Within r2SCAN, CuAgBiO4 (space group P-1) (remark: doubtful) is found to have an enthalpy of mixing ΔH_mix from the I41/a end members Cu2BiO4 and Ag2BiO4 of 4.417 meV atom⁻¹.